Simulation summary

| crystal | case | method | remark | ΔE‡_el (separated reactants → TS1, Ge-O bond formation) [kJ mol⁻¹] | electronic energy change from the isolated reactants to transition state 2 (Ge-O bond dissociation) [kJ mol⁻¹] |
|---|---|---|---|---|---|
| H3PO4-induced Ge–O bond rupture in the germanium model cluster GeH(GeH3)2–OH in aqueous media | 3 added explicit waters, c(etchant) = 1 mol/L, along the associative path | ωB97M-V/SMD//B3LYP-D4 | this method missed its lab check; no saddle was found, so a constrained structure stands in for it | -9.0 | -41.4 |